Within vdW-DF-C09, Pd<sub>2</sub>Si in P31m, #157 is found to have a density of states within about 0.4 eV of the Fermi energy of 0.225 states/eV per atom.

Within PET-OMat-S (machine-learned potential), Fe<sub>Cu</sub> in LaYAgCu in P4mm, #99 (1 in 8) is found to have a ΔE<sub>sub</sub> of 0.69 eV.

Within rev-vdW-DF2, the (010) Pd<sub>6</sub>NiAl<sub>2</sub> surface in Fmmm, #69 (10.3 Å film) is found to have an E<sub>vac</sub> − E<sub>F</sub> of 5.09 eV.

Zn<sub>Mg</sub> in BaCaMg in C2/m, #12 (1 in 12) was studied in r2SCAN meta-GGA (remark: doubtful: the average over energy may be far from the value at the Fermi level itself, and can even change the other way), where its density of states within about 0.4 eV of the Fermi energy equals 1.160 states/eV per atom.

Neutral La<sub>Ga</sub> (4-fold site) in ordered LaNi<sub>2</sub>In<sub>0.5</sub>Ga<sub>1.5</sub> in P-4m2, #115 (30-atom cell, from the pure elements) was studied in optPBE-vdW (remark: doubtful: it includes the strain energy of another functional's geometry), where its ΔE<sub>f</sub> equals 1.26 eV.

MnFe<sub>3</sub>PtNi<sub>3</sub> in Imm2, #44 was studied in MACE-MPA-0 (machine-learned potential), where its bulk modulus equals 171 GPa.

Cu<sub>Zn</sub> (6-fold site) in Zn<sub>2</sub>VO<sub>4</sub> in Imma, #74 (1 in 8) was studied in r²SCAN+D3(BJ) (remark: doubtful), where its calculated maximum gap around the Fermi energy equals 0.338 eV and its calculated HOMO-LUMO gap equals 0.338 eV.

Within r2SCAN meta-GGA, neutral V<sub>N</sub> in Zr<sub>5</sub>N<sub>2</sub> in P-1, #2 (28-atom cell) is found to have a density of states within about 0.4 eV of the Fermi energy of 0.697 states/eV per atom.